Computed values

Formula; System; Theory; Remark; Product-state energy with the free molecule plus empty glass as the zero of energy (negative = more stable) [eV]
densified amorphous SiO2; reaction Si-O + H2 → Si-H + H-O of one molecule with one Si-O bond, at one 1.65 Å bond picked for a low transition state, with the attacked Si bonded to 4 O, and the leaving O to 2 Si at an angle of 123° to the bond; r2SCAN+rVV10; "this method missed its lab check on reaction energies; the glass is a bond-switching model"; 0.29